Computed values

- C17H13F3O5S (space group P-1), at 2 gigapascals: rVV10 lowest optical-branch frequency at the BZ center (negative for an imaginary mode) 28.63 cm^-1
- MnCo (space group Pnma): PBEsol ΔEf -0.07 eV atom⁻¹
- WAl8 (space group I4/mmm): LDA atomic volume 15.4 Å3/atom
- ordered Ba0.5Sr0.5HfO3 (space group P4/mmm): vdW-DF-cx (remark: doubtful) harmonic mean of the directional hole effective masses 1.208 m₀
- ordered In0.5Al0.5Se (space group I-42d), at 0.5 gigapascals: GLLB-SC calculated lowest direct bandgap 2.729 eV
- HCl3 (space group P2_1/m): ωB97X calculated band gap 8.84 eV
- pyrochlore indium germanate: r2SCAN ΔEf -1.88 eV atom⁻¹
- C6H10S2 (space group P2_1/c), +0.75% biaxial strain parallel to (001): rVV10 atomic volume 10.6 Å3/atom